| Formula | Symmetry | Case | Functional | Remark | Top optical phonon [cm-1] |
|---|---|---|---|---|---|
| TiFeSi2 | Fm-3m | - | PET-OMat-S (machine-learned potential) | without LO-TO splitting | 317 |
| cubic AlPtCuRu | F$\bar{4}$3m | - | PET-OMat-S (machine-learned potential) | without LO-TO splitting | 238 |
| orthorhombic C$_{4}$H$_{11}$NO$_{2}$Se | Pmn2$_{1}$ | - | rVV10 | without LO-TO splitting | 3218 |
| Ge2SSe | R3m | - | DFT (LDA) | without LO-TO splitting | 272 |
| NaCl-type ytterbium arsenide | - | - | DFT (r2SCAN) | without LO-TO splitting | 169 |
| tetragonal Al$_{3}$MgSr | I$\bar{4}$m2 | - | HISS | without LO-TO splitting | 360 |
| tetragonal Zn$_{4}$RbAs$_{3}$ | P4/mmm | (001) plane strained biaxially by -0.5% | MACE-MPA-0 (machine-learned potential) | without LO-TO splitting | 210 |
| tetragonal Al$_{4}$NiCo$_{2}$Ru | P4/mmm | - | SevenNet-0 (machine-learned potential) | without LO-TO splitting | 376 |